rock-salt lithium hydride(1 1 0) surface, 5.6 Å thick film by PBE+D3 => ionization energy 4.4 eV
rock-salt scandium nitride(0 0 1) surface, 13.6 Å thick film by HSE06 => computed smallest direct gap 0.980 eV; vs measured: bulk ScN (rock-salt, Fm-3m): smallest direct gap 2.1 eV
CaCdZn4Ge2 (R-3m, No. 166), V_Ge (q = 0) defect, cell size N_atoms = 32 by r²SCAN+SOC => density of states within about 0.4 eV of the Fermi level 0.304 states/eV per atom
Al2AsSb (P-4m2), neutral Sb vacancy, 32-atom cell, from the pure elements by SevenNet-l3i5 (machine-learned potential) => formation energy 2.5 eV
Sb2Te3 (R-3m), sheet, 3 layers by revPBE+D3(BJ) (remark: doubtful: the gap is so narrow that the bands may be inverted) => mean electron effective mass 0.09 m_e
Ga3AsSb2 (I-4m2, No. 119) by PBEsol => lattice constant a 4.227 Å, lattice constant c 17.84 Å
Ge3C(11-20) surface (P3m1, No. 156), 8.9 Å thick film by vdW-DF-cx => ionization energy 4.6 eV
Ga5N2Sb3 (C2) by MS2 => density of states within about 0.4 eV of the Fermi level 0.037 states/eV per atom